We ran HSE06 on r²SCAN geometries on an In atom (bonded to 5 O; to 6 O without the defect; 2.37 Å from the defect) at an O vacancy holding one H (charge +1; as H on metal; the missing O was bonded to 2 In and 2 Zn; nearest metals Zn at 2.0 Å, In at 2.1 Å, In at 2.4 Å, Zn at 2.5 Å and Zn at 3.5 Å) in In-Ga-Zn oxide (amorphous, 2:1:3 metal atomic ratio) (remark: such values missed their lab check, which had only other elements; a learned potential made the glass) and found that its quadrupole coupling C_Q of ¹¹⁵In is 217 MHz.
When a Si atom (in SiH3; bonded to 3 H, and to N of the surface) of the adsorbed product of the step SiH3(NiPr2) → SiH3* + NiPr2* on AlN(101̄0) (clean surface) (at a coverage of 1.08/nm²) is calculated with PBEsol ΔSCF on r²SCAN+rVV10 geometries (remark: its lab check passed, but had no case like this; the product may have lower forms), the core-level Si 2p3/2 binding energy (from the vacuum level of the adsorbate-free surface, calibrated to one measured line) is 106.18 eV.
We ran hybrid DFT (HSE06) on an As vacancy in the interfacial region between HfO₂ and the Ga-terminated GaAs(001) substrate (depth 4.7 Å into GaAs from interface 1 (top cation-terminated GaAs(001)/HfO₂ interface), bonded to 4 Ga) (remark: one site in one model; a metastable level; the defect moves or rebonds away from this site; not converged with the cell's size; this method missed its lab check; includes rebonding) and found that its vertical level above valence band of GaAs (charge -1 to -2) is 1.84 eV, its relaxation energy after the vertical transition (charge -1 to -2) is 0.58 eV, its vertical level above valence band of GaAs (charge -2 to -1) is 0.58 eV, its relaxation energy after the vertical transition (charge -2 to -1) is 0.68 eV and its mass-weighted displacement ΔQ between the charge states (-1/-2) is 7.6 amu^½ Å.
We ran r²SCAN+rVV10 on a free-standing (110) film of 12 cation layers cut from anatase (I41/amd) TiO2 (with 1 HF taken up on each face per 25 Å² cell) (remark: not checked against measurements; sensitive to the arrangement of H) and found that its magnitude of the difference between its faces' vacuum levels is 0.01 eV and its change in ionisation energy from the bare film (from the bulk band edge, mean of both faces) is 1.93 eV.